Calculated properties

Calculations on the reaction thiophene → C4H4S* (with its ring open) on pristine Mo(110) (1.12 nm² cell) with optB88-vdW//r2SCAN+rVV10 (remark: not checked against measurements) yield a reaction energy to the adsorbed products, relative to the separated reactants of -3.93 eV.
Calculations on the reaction of adsorbed CH3OH with adsorbed O to give adsorbed CH3O and adsorbed OH on Ru(0001) pre-covered with 11.8 O atoms per nm² (1.02 nm² cell) with optB88-vdW//rev-vdW-DF2 (remark: not checked against measurements) yield a surface reaction energy ΔE, each adsorbate in its own cell of 0.01 eV.
With rev-vdW-DF2//r2SCAN+rVV10, we obtain for the reaction Hthd → thd* + H* (by O-H scission, opening one of the surface's Si-O bonds; Hthd = 2,2,6,6-tetramethyl-3,5-heptanedione (enol)) on amorphous SiO2 with 4.1 OH/nm² (1.45 nm² cell) (remark: not checked against measurements; one patch of a glass that a learned potential made; the slab has a lower form) a reaction energy before product desorption, relative to the separated reactants, with the surface annealed of -0.41 eV.
With optB88-vdW//rev-vdW-DF2, we obtain for the reaction Rh(C2H4)2(acac)* → Rh(C2H4)(acac)* + C2H4* on Rh(111) (acac: acetylacetonate) (remark: this method puts whole depositions too far uphill) a surface reaction energy ΔE, each adsorbate in its own cell of -0.09 eV.
Calculations on the splitting of an adsorbed N2H4 molecule into 2 NH2 adspecies on Ir(111) with r2SCAN+rVV10//rev-vdW-DF2 (remark: not checked against measurements) yield a surface reaction energy ΔE, each adsorbate in its own cell of -1.27 eV.
Calculations on the reaction C6H11* + H2 → C6H12 + H* at a full inhibitor layer of 3-hexyne (bound by hexyne + H* → C6H11*; 2.5 per nm²) on amorphous HfO2 with 6.7 OH per nm² (1.19 nm² cell) with optB88-vdW//r2SCAN+rVV10 (remark: r2SCAN+rVV10 missed its lab check on layers' densities and losses; one patch of a glass that a learned potential made) yield an energy of the separated products relative to the separated reactants of -0.03 eV.
Calculations on the reaction MoF6 → MoF5* + F* (dissociative adsorption) on pristine W(110) surface (1.13 nm² cell) with r2SCAN+rVV10 (remark: not checked against measurements; other bonds change too) yield a reaction energy relative to the separated reactants of -5.92 eV.